DFT results

Task: estimate the PET-OMat-S (machine-learned potential) result for Ag2Zn3Ga3 [R32].
Answer: shear modulus (VRH average) 16.07 GPa, VRH Young's modulus 44.64 GPa, elastic tensor component C11 87.97 GPa, elastic tensor component C12 55.20 GPa, elastic tensor component C13 59.56 GPa and elastic tensor component C33 79.21 GPa

Q: What does PBEsol give for Y2PdZnO6 [R-3]?
A: The shear modulus (VRH average) is 41.77 GPa, the VRH Young's modulus is 112.2 GPa, the elastic tensor component C11 is 257.1 GPa, the elastic tensor component C12 is 153.9 GPa and the elastic tensor component C13 is 76.70 GPa.

Task: estimate the SevenNet-0 (machine-learned potential) result for Y2BiTe [Imma].
Answer: shear modulus (VRH average) 14.43 GPa, VRH Young's modulus 39.85 GPa, maximum phonon frequency at Γ (simulation cell) 135.0 cm⁻¹, energy per atom referenced to the R-3m atomic arrangement 12.74 meV/atom, ν (Hill average) 0.381 and polycrystalline P-wave velocity 3.282 km/s

Task: estimate the PET-OMat-S (machine-learned potential) result for CaTaO2 [C2/m].
Answer: shear modulus (VRH average) 71.70 GPa, VRH Young's modulus 188.6 GPa, maximum phonon frequency at Γ (simulation cell) 475.2 cm⁻¹, ν (Hill average) 0.315, polycrystalline P-wave velocity 5.486 km/s and polycrystalline shear wave velocity 2.849 km/s

Task: estimate the PBEsol result for Cs3NbO8 [I-42m].
Answer: shear modulus (VRH average) 11.59 GPa, VRH Young's modulus 30.76 GPa, elastic tensor component C11 63.73 GPa, elastic tensor component C12 22.36 GPa and elastic tensor component C13 15.65 GPa

Task: estimate the PET-OMat-S (machine-learned potential) result for Na2AgAuTe2 [P-6m2].
Answer: shear modulus (VRH average) 11.21 GPa, VRH Young's modulus 29.76 GPa, elastic tensor component C11 85.60 GPa, elastic tensor component C12 50.45 GPa, elastic tensor component C13 8.99 GPa and elastic tensor component C33 23.59 GPa

Task: estimate the MACE-MPA-0 (machine-learned potential) result for MoCoFe2 [P4/mmm].
Answer: shear modulus (VRH average) 73.37 GPa, VRH Young's modulus 190.9 GPa, elastic tensor component C11 207.3 GPa, elastic tensor component C12 99.67 GPa, elastic tensor component C13 158.8 GPa and elastic tensor component C33 248.3 GPa

Q: What does PET-OMAD-S (machine-learned potential) give for Zr4SiN5 [R-3m]?
A: The shear modulus (VRH average) is 133.1 GPa, the VRH Young's modulus is 338.0 GPa, the elastic tensor component C11 is 385.9 GPa, the elastic tensor component C12 is 174.5 GPa, the elastic tensor component C13 is 163.2 GPa and the elastic tensor component C33 is 433.1 GPa.